We ran HSE06 on the zinc-blende BeTe (110)/tetragonal AlGaAs₂ (100) [zincblende (110)] heterojunction (remark: not checked against measurements) and found that its valence band offset ΔE_v (positive if lower in AlGaAs₂) is 0.00 eV and its conduction band offset ΔE_c (positive if lower in AlGaAs₂) is 0.62 eV. We ran r2SCAN+rVV10 with HSE06 band edges on the rhombohedral Bi₂Te₂S (0001)/orthorhombic NaAlF₄ (010) heterojunction and found that its valence band offset ΔE_v (positive if lower in NaAlF₄) is 4.50 eV. We ran r2SCAN+rVV10 with HSE06 band edges on the cubic GeTe (111)/cubic Cs₂SnCl₆ (111) heterojunction and found that its valence band offset ΔE_v (positive if lower in Cs₂SnCl₆) is 3.58 eV and its conduction band offset ΔE_c (positive if lower in Cs₂SnCl₆) is -0.06 eV. We ran r2SCAN+rVV10 with HSE06 band edges on the cubic PbSe (110)/trigonal Te (101̄0) heterojunction and found that its valence band offset ΔE_v (positive if lower in Te) is 0.43 eV.